Calculated properties

Crystal, Space group, Functional, Remark, Result
monoclinic strontium acetylide, -, "HSE06 with spin-orbit coupling where it matters, over all directions", -, m_e* 0.50 m₀
NaAlSiTeSe3, P1, r2SCAN+rVV10, -, bulk modulus 20 GPa
Ni2V4MoO15, P-1, r2SCAN+U+rVV10, the magnetic order is undecided, highest magnetic moment on any atom 1.67 Bohr magnetons; saturation magnetic polarisation J_s 0.00 T; magnetic energy difference ΔE = E_other − E_FM (lowest-energy other order) 0.0 meV per magnetic atom
gallium orthovanadate, I-4, HSE06, -, calculated E_g^dir 5.25 eV; bandgap calculated with spin–orbit coupling (SOC) 4.98 eV